Calculated properties

- RuCr3 (Cmcm): GGA-PBEsol (remark: doubtful) net moment 0.27 μB per atom